{"formula": "amorphous SiO2 on amorphous InGaZnO4", "case": "In atom (bonded to 5 O at 2.06 to 2.31 Å; 2.4 Å from the defect's centre; 4.5 Å into the amorphous InGaZnO4 from the interface) at C on O's site with added H (charge +7; 4.5 Å into the amorphous InGaZnO4 from the interface) in a stack", "xc": "HSE", "remark": "one small model of the interface; includes a wider rearrangement of the stack; an unsure alignment; atoms move off their sites", "ground-state intrinsic atomic orbital charge q_IAO of In [e]": 1.24}
{"formula": "a-Al2O3 on a-In3GaZn2O8", "case": "In atom (bonded to 5 O at 2.04 to 2.48 Å; 4.1 Å from the defect's centre; 1.1 Å into the amorphous In3GaZn2O8 from the interface) at an O vacancy with added H (charge +3; 1.2 Å into the amorphous In3GaZn2O8 from the interface) in a stack", "xc": "HSE", "remark": "one small model of the interface; includes a wider rearrangement of the stack; atoms move off their sites; the passivant doesn't stay bonded at the defect", "ground-state intrinsic atomic orbital charge q_IAO of In [e]": 1.23}
{"formula": "a-HfO2 on a-In2O3", "case": "In atom (bonded to 5 O at 2.07 to 2.46 Å and 1 S at 2.68 Å; bonded to the added S; 0.9 Å into the amorphous HfO2 from the interface) at an O vacancy with added S (charge +6; 2.2 Å into the amorphous HfO2 from the interface) in a stack", "xc": "HSE", "remark": "one small model of the interface; includes a wider rearrangement of the stack", "ground-state intrinsic atomic orbital charge q_IAO of In [e]": 1.10}